DFT results

r2SCAN gives the Cl-doped Σ19 (116)[11̄0] symmetric tilt grain boundary of bcc Mo (interstitial impurity, 3.27 impurity atoms per nm²) (remark: the solute changed the boundary's structure) a minimum Cl-Mo distance of 2.34 angstrom, a Bader charge of the Cl solute of -0.95 e and an extra boundary-normal displacement of the grains compared with the clean boundary (positive = expansion) of 0.36 angstrom.